| Crystal | Symmetry | Functional | Result |
|---|---|---|---|
| NiPdNbTe3 | P21/m | r²SCAN+rVV10 | ε2 at 0.5 eV excluding the intraband (Drude) term 23; ε2 at 0.75 eV excluding the intraband (Drude) term 14; ε2 at 1 eV excluding the intraband (Drude) term 15; ε2 at 1.25 eV excluding the intraband (Drude) term 13; ε2 at 1.5 eV excluding the intraband (Drude) term 12; ε2 at 2 eV excluding the intraband (Drude) term 14 |
| Ni7Pt | Fm-3m | r²SCAN | ε2 at 3 eV excluding the intraband (Drude) term 9.7; ε2 at 5 eV excluding the intraband (Drude) term 5.0 |
| P2Rh7Y3 | Cmmm | r²SCAN | ε2 at 3 eV excluding the intraband (Drude) term 13; ε2 at 5 eV excluding the intraband (Drude) term 7.4 |
| GeLiMgPt | F-43m | r²SCAN | ε2 at 0.5 eV excluding the intraband (Drude) term 13; ε2 at 0.75 eV excluding the intraband (Drude) term 20; ε2 at 1 eV excluding the intraband (Drude) term 11; ε2 at 1.25 eV excluding the intraband (Drude) term 5.3; ε2 at 1.5 eV excluding the intraband (Drude) term 3.5; ε2 at 2 eV excluding the intraband (Drude) term 2.0 |
| Ca2InSn | P21/m | r²SCAN | ε2 at 3 eV excluding the intraband (Drude) term 13; ε2 at 5 eV excluding the intraband (Drude) term 6.7 |
| AlMoZr2 | P4/mmm | r²SCAN | ε2 at 3 eV excluding the intraband (Drude) term 26; ε2 at 5 eV excluding the intraband (Drude) term 8.6 |
| Au4GaAl | P21/c | r²SCAN | ε2 at 3 eV excluding the intraband (Drude) term 9.4; ε2 at 5 eV excluding the intraband (Drude) term 4.8 |
| GeRhY | P-62m | r²SCAN | ε2 at 3 eV excluding the intraband (Drude) term 14; ε2 at 5 eV excluding the intraband (Drude) term 8.2 |
| Au4Ca3Ge4 | Immm | r²SCAN | ε2 at 0.5 eV excluding the intraband (Drude) term 54; ε2 at 0.75 eV excluding the intraband (Drude) term 40; ε2 at 1 eV excluding the intraband (Drude) term 25; ε2 at 1.25 eV excluding the intraband (Drude) term 14; ε2 at 1.5 eV excluding the intraband (Drude) term 8.6; ε2 at 2 eV excluding the intraband (Drude) term 8.8 |
| In5Y | Cmmm | r²SCAN | ε2 at 0.5 eV excluding the intraband (Drude) term 127; ε2 at 0.75 eV excluding the intraband (Drude) term 100; ε2 at 1 eV excluding the intraband (Drude) term 66; ε2 at 1.25 eV excluding the intraband (Drude) term 56; ε2 at 1.5 eV excluding the intraband (Drude) term 48; ε2 at 2 eV excluding the intraband (Drude) term 29 |
| CuAg8 | P-31m | r²SCAN | ε2 at 3 eV excluding the intraband (Drude) term 1.5; ε2 at 5 eV excluding the intraband (Drude) term 4.0 |
| MnTa2V3 | P63/mmc | r²SCAN | ε2 at 3 eV excluding the intraband (Drude) term 21; ε2 at 5 eV excluding the intraband (Drude) term 15 |
| Bi2SbZr6 | P-62m | r²SCAN | ε2 at 3 eV excluding the intraband (Drude) term 12; ε2 at 5 eV excluding the intraband (Drude) term 8.0 |
| Pd4SnSb12 | Im-3 | r²SCAN+rVV10 | ε2 at 0.5 eV excluding the intraband (Drude) term 123; ε2 at 0.75 eV excluding the intraband (Drude) term 81; ε2 at 1 eV excluding the intraband (Drude) term 37; ε2 at 1.25 eV excluding the intraband (Drude) term 28; ε2 at 1.5 eV excluding the intraband (Drude) term 25; ε2 at 2 eV excluding the intraband (Drude) term 27 |
| HoMo6S8 | R-3 | r²SCAN | ε2 at 3 eV excluding the intraband (Drude) term 14; ε2 at 5 eV excluding the intraband (Drude) term 12 |
| Ga4PdPt3Sr2 | P-4m2 | r²SCAN | ε2 at 0.5 eV excluding the intraband (Drude) term 105; ε2 at 0.75 eV excluding the intraband (Drude) term 58; ε2 at 1 eV excluding the intraband (Drude) term 39; ε2 at 1.25 eV excluding the intraband (Drude) term 27; ε2 at 1.5 eV excluding the intraband (Drude) term 18; ε2 at 2 eV excluding the intraband (Drude) term 14 |
| AuBaGa2In | Imm2 | r²SCAN | ε2 at 0.5 eV excluding the intraband (Drude) term 36; ε2 at 0.75 eV excluding the intraband (Drude) term 21; ε2 at 1 eV excluding the intraband (Drude) term 24; ε2 at 1.25 eV excluding the intraband (Drude) term 31; ε2 at 1.5 eV excluding the intraband (Drude) term 31; ε2 at 2 eV excluding the intraband (Drude) term 16 |
| AgAu3Sn | Cmcm | r²SCAN | ε2 at 0.5 eV excluding the intraband (Drude) term 81; ε2 at 0.75 eV excluding the intraband (Drude) term 57; ε2 at 1 eV excluding the intraband (Drude) term 48; ε2 at 1.25 eV excluding the intraband (Drude) term 36; ε2 at 1.5 eV excluding the intraband (Drude) term 33; ε2 at 2 eV excluding the intraband (Drude) term 19 |
| B2Cr2Sc | I4/mmm | r²SCAN | ε2 at 0.5 eV excluding the intraband (Drude) term 19; ε2 at 0.75 eV excluding the intraband (Drude) term 30; ε2 at 1 eV excluding the intraband (Drude) term 34; ε2 at 1.25 eV excluding the intraband (Drude) term 30; ε2 at 1.5 eV excluding the intraband (Drude) term 27; ε2 at 2 eV excluding the intraband (Drude) term 29 |
| Mg4Pt2Au3 | C2/m | r²SCAN | ε2 at 0.5 eV excluding the intraband (Drude) term 67; ε2 at 0.75 eV excluding the intraband (Drude) term 45; ε2 at 1 eV excluding the intraband (Drude) term 35; ε2 at 1.25 eV excluding the intraband (Drude) term 27; ε2 at 1.5 eV excluding the intraband (Drude) term 22; ε2 at 2 eV excluding the intraband (Drude) term 12 |
| SrNiAuP | P4/nmm | r²SCAN | ε2 at 3 eV excluding the intraband (Drude) term 5.8; ε2 at 5 eV excluding the intraband (Drude) term 5.5 |
| BrCuI | P21/c | r²SCAN+U+rVV10 | ε2 at 3 eV excluding the intraband (Drude) term 0.76; ε2 at 5 eV excluding the intraband (Drude) term 1.3 |
| YSc2Ag | Pnma | r²SCAN | ε2 at 3 eV excluding the intraband (Drude) term 7.4; ε2 at 5 eV excluding the intraband (Drude) term 4.1 |
| BaCd2Pt | Cmcm | r²SCAN | ε2 at 3 eV excluding the intraband (Drude) term 9.1; ε2 at 5 eV excluding the intraband (Drude) term 3.2 |
| Al4Au3Ca2Ge2 | Cmmm | r²SCAN | ε2 at 0.5 eV excluding the intraband (Drude) term 51; ε2 at 0.75 eV excluding the intraband (Drude) term 31; ε2 at 1 eV excluding the intraband (Drude) term 26; ε2 at 1.25 eV excluding the intraband (Drude) term 20; ε2 at 1.5 eV excluding the intraband (Drude) term 14; ε2 at 2 eV excluding the intraband (Drude) term 10 |
| AuRhV6 | Pm-3 | r²SCAN | ε2 at 3 eV excluding the intraband (Drude) term 17; ε2 at 5 eV excluding the intraband (Drude) term 8.5 |
| BaCaMgGa | F-43m | r²SCAN | ε2 at 0.5 eV excluding the intraband (Drude) term 43; ε2 at 0.75 eV excluding the intraband (Drude) term 29; ε2 at 1 eV excluding the intraband (Drude) term 26; ε2 at 1.25 eV excluding the intraband (Drude) term 23; ε2 at 1.5 eV excluding the intraband (Drude) term 22; ε2 at 2 eV excluding the intraband (Drude) term 18 |
| Sr2ZnBi5 | I4mm | r²SCAN+rVV10 | ε2 at 0.5 eV excluding the intraband (Drude) term 107; ε2 at 0.75 eV excluding the intraband (Drude) term 67; ε2 at 1 eV excluding the intraband (Drude) term 49; ε2 at 1.25 eV excluding the intraband (Drude) term 32; ε2 at 1.5 eV excluding the intraband (Drude) term 24; ε2 at 2 eV excluding the intraband (Drude) term 13 |
| AuZnZr4 | P4/mmm | r²SCAN | ε2 at 0.5 eV excluding the intraband (Drude) term 57; ε2 at 0.75 eV excluding the intraband (Drude) term 43; ε2 at 1 eV excluding the intraband (Drude) term 33; ε2 at 1.25 eV excluding the intraband (Drude) term 27; ε2 at 1.5 eV excluding the intraband (Drude) term 33; ε2 at 2 eV excluding the intraband (Drude) term 23 |
| sodium nitride (Na3N) | Pnma | r²SCAN | ε2 at 0.5 eV excluding the intraband (Drude) term 7.0; ε2 at 0.75 eV excluding the intraband (Drude) term 6.1; ε2 at 1 eV excluding the intraband (Drude) term 5.7; ε2 at 1.25 eV excluding the intraband (Drude) term 5.3; ε2 at 1.5 eV excluding the intraband (Drude) term 5.1; ε2 at 2 eV excluding the intraband (Drude) term 5.5 |
| AlFe2Pt | F-43m | r²SCAN | ε2 at 0.5 eV excluding the intraband (Drude) term 31; ε2 at 0.75 eV excluding the intraband (Drude) term 20; ε2 at 1 eV excluding the intraband (Drude) term 12; ε2 at 1.25 eV excluding the intraband (Drude) term 21; ε2 at 1.5 eV excluding the intraband (Drude) term 26; ε2 at 2 eV excluding the intraband (Drude) term 17 |
| Rh4SbSi3 | Pm | r²SCAN | ε2 at 3 eV excluding the intraband (Drude) term 17; ε2 at 5 eV excluding the intraband (Drude) term 12 |